According to r2SCAN meta-GGA, CsTiF5 [Immm, no. 71] has a magnetic moment of 0.00 μB per atom. At the r2SCAN meta-GGA level, Ru4Pt5Sb [Cmmm, no. 65] shows a magnetic moment of 0.00 μB per atom. At the r2SCAN+U level, SrLaCuFeO5 [Cc, no. 9] shows a magnetic moment of 0.00 μB per atom. According to DFT (PBE), Ca4Eu2Mg3 [I4/mcm, no. 140] has a magnetic moment of 1.73 μB per atom. At the HSE06 hybrid DFT level, Zn3As2 (zinc arsenide) [Pn-3m, no. 224] shows a magnetic moment of 0.00 μB per atom. At the r2SCAN meta-GGA level, CuCr2O4(SO4)2 [P2_1/c, no. 14] (remark: the magnetic order is undecided) shows a magnetic moment of 0.00 μB per atom. At the r2SCAN meta-GGA level, rock-salt HfN [Fm-3m] shows a magnetic moment of 0.00 μB per atom. At the r2SCAN meta-GGA level, K4RhO4 [I4/m, no. 87] shows a magnetic moment of 0.00 μB per atom. According to r2SCAN+U, Ca2MnTiO6 [P2_1/c, no. 14] has a magnetic moment of 0.00 μB per atom. At the DFT (PBE) level, Ta3Ni3BP2 [P-62m, no. 189] shows a magnetic moment of 0.00 μB per atom. At the r2SCAN meta-GGA level, Sr2Sb2O2S3 [P2/c] shows a magnetic moment of 0.00 μB per atom. According to DFT (PBE), Ba2Cu2Te2Se [R-3m, no. 166] has a magnetic moment of 0.00 μB per atom. At the r2SCAN meta-GGA level, U3BC2 [C2/m, no. 12] shows a magnetic moment of 0.00 μB per atom. According to DFT (PBE), MnFeCoNi [F-43m] has a magnetic moment of 2.19 μB per atom. As measured, MnFeCoNi (fcc, Fm-3m) has a saturation moment per atom of 0.19 μB (as-cast, not at 0 K). According to r2SCAN meta-GGA, YCuTe2 [P3m1] has a magnetic moment of 0.00 μB per atom. According to r2SCAN+U, La2Mn2O5 [Ima2, no. 46] has a magnetic moment of 0.00 μB per atom.